{"compound": "NaHf5Zr4Al6C12Bi2", "space_group": "P-3m1", "method": "DFT-r2SCAN", "E_form [eV/atom]": -0.7}
{"compound": "MgHgO2 (magnesium mercury oxide)", "space_group": "R-3m", "system": "substitutional Li on the Mg site", "method": "r2SCAN, against HSE06's band edges", "acceptor transition level of the dopant relative to the valence-band maximum [eV]": 0.80, "depth of the defect's deepest level from the nearer band edge [eV]": 0.80}
{"compound": "GaAl3N4", "space_group": "Cmcm", "method": "HSE06 with spin-orbit coupling where it matters, at 300 K", "valence-band DOS effective mass md* from HSE06 [m_0]": 2.27}
{"compound": "CoTaTe4 (cobalt tantalum telluride)", "space_group": "Pmn21", "method": "r2SCAN+rVV10", "computed energy gap [eV]": 0.0}
{"compound": "Cd2Al2O5 (cadmium aluminum oxide)", "space_group": "Ima2", "method": "DFT-r2SCAN", "E_form [eV/atom]": -2.3}
{"compound": "YHO (yttrium hydride oxide)", "space_group": "Pnma", "method": "an optimally tuned hybrid (PBE-based)", "tuned fraction of short-range exact exchange [%]": 37.8, "WF spread Ω for the orbital used to tune the hybrid [Å²]": 1.61}
{"compound": "Gd4NiHf2O12 (gadolinium nickel hafnium oxide)", "space_group": "P-1", "method": "DFT-HSE06", "computed direct gap Eg^dir [eV]": 2.39}
{"compound": "ZrTiSe4 (zirconium titanium selenide)", "space_group": "P2/m", "system": "(001) surface plane", "method": "r2SCAN+rVV10", "workfunction [eV]": 5.6}